DFT results

Compound; System; Functional; Remark; Result
gas-phase reaction Si(NEtMe)4 + NH3 → Si(NH2)(NEtMe)3 + HNEtMe; -; ωB97M-V//PBE0-D3(BJ); not checked against measurements; "reaction enthalpy at 298 K 9.8 kJ/mol; Gibbs energy of reaction at 298 K and 1 bar -4 kJ/mol; Gibbs energy of reaction at 500 K and 1 bar -14 kJ/mol; Gibbs energy of reaction at 700 K and 1 bar -25 kJ/mol"
clean Ru(0001); "reaction [C2H5O]* + HfCp(NMe2)3 → NMe2* + [C2H5O]Hf(C5H5)(NMe2)2 (HfCp(NMe2)3 = (cyclopentadienyl)tris(dimethylamido)hafnium) at a full inhibitor layer of ethanol (bound by EtOH → C2H5O* + ½ H2; 5.7 per nm²), surface cell area 1.57 nm²"; r²SCAN+rVV10; not checked against measurements; "reaction energy (from the separated reactants to the adsorbed products) -0.41 eV; reaction energy (from the separated reactants to the separated products) 0.00 eV"
gas-phase ligand exchange Si(CH3)3(N(CH3)2) + Zn(C2H5)2 → Si(CH2CH3)(CH3)3 + Zn(N(CH3)2)(C2H5); -; PW6B95-D3(BJ)//ωB97X-D3(BJ); not checked against measurements; reaction enthalpy at 298 K 18.5 kJ/mol
F-terminated bixbyite In2O3(111) (3.4 F nm⁻²); reaction In* + 3 F* + 3 Ga(NMe2)3(g) → In vacancy + In(NMe2)3(g) + 3 GaF(NMe2)2(g) at a top In atom (originally bonded to 3 O and 3 F), 1.78 nm² supercell; ωB97M-V//r²SCAN+rVV10; r2SCAN+rVV10 missed its lab check on which materials etch; overall reaction energy per atom removed 6.32 eV
gas-phase dissociative electron attachment e⁻ + MoMeCl3 → MoCl3 + CH3⁻; -; PBE0-D3(BJ)//ωB97X-D3(BJ); not checked against measurements; thermochemical threshold energy at 0 K 2.34 eV
NH2 adsorbed on Mo(110) in the presence of 1.7 preadsorbed ethylbenzene molecules per nm²; 1.75 nm² cell, PhEt: ethylbenzene; rev-vdW-DF2; "this method missed its lab check on clean surfaces; the search may have missed a lower arrangement of the layer"; formation energy (against NH3(g) and H2(g)) -1.11 eV
C49-TiSi2; -; r2SCAN; not checked against measurements; "squared Drude plasma energy (along a) 13.3 eV²; squared Drude plasma energy (along b) 5.24 eV²; squared Drude plasma energy (along c) 14.4 eV²"
monoclinic HfO2(-111) hydroxylated to 2.3 bridged and 2.3 terminal OH groups/nm²; "surface Hf atom (bonded to 6 O, and to Cl of the adsorbate; 1.8 Å below the adsorbate-free surface's top heavy atom; one of 3 alike) beside reacted ZrCl4 (split into Cl3Zr (on Hf and O) and Cl (on Hf)), surface coverage 0.76 nm⁻²"; r²SCAN on r²SCAN+rVV10 geometries; other products may be lower; "Bader charge of Hf (ground state) 2.60 e; Bader charge of Hf (with the core hole, counting its charge) 2.73 e; range of the initial-state Hf 4f7/2 shifts over the like atoms (highest less lowest) 0.15 eV"